{"formula": "GaZr2C", "sg": "R-3m", "case": "(11-20) surface, slab thickness = 6.6 Å", "xc": "LDA", "mean density of states in a window of roughly ±0.2 eV centred on EF [states/eV per atom]": 0.789}
{"formula": "RuMgAs", "sg": "P-62m", "case": "(10-10) surface, slab thickness = 17.3 Å", "xc": "HSE06", "mean density of states in a window of roughly ±0.2 eV centred on EF [states/eV per atom]": 0.355}
{"formula": "Ti2PBi", "sg": "P63/mmc", "case": "(11-20) surface, 5.4 Å film", "xc": "r²SCAN+SOC", "mean density of states in a window of roughly ±0.2 eV centred on EF [states/eV per atom]": 0.428}
{"formula": "GaSrSi", "sg": "P-6m2", "case": "(11-20) surface, slab thickness = 4.2 Å", "xc": "r2SCAN", "remark": "doubtful", "mean density of states in a window of roughly ±0.2 eV centred on EF [states/eV per atom]": 0.852}
{"formula": "Ag2F5", "sg": "C2/c", "case": "(110) surface, slab thickness = 9.6 Å", "xc": "PBEsol", "mean density of states in a window of roughly ±0.2 eV centred on EF [states/eV per atom]": 0.290}
{"formula": "PdSrP", "sg": "P63/mmc", "case": "(11-20) surface, slab thickness = 10.2 Å", "xc": "HSE03", "mean density of states in a window of roughly ±0.2 eV centred on EF [states/eV per atom]": 0.597}
{"formula": "K2PdNiH6", "sg": "P-3m1", "xc": "LDA", "mean density of states in a window of roughly ±0.2 eV centred on EF [states/eV per atom]": 0.112}
{"formula": "Nb5Mo", "sg": "P4/mmm", "case": "(110) surface, 4.6 Å film", "xc": "r2SCAN", "remark": "doubtful", "mean density of states in a window of roughly ±0.2 eV centred on EF [states/eV per atom]": 1.138}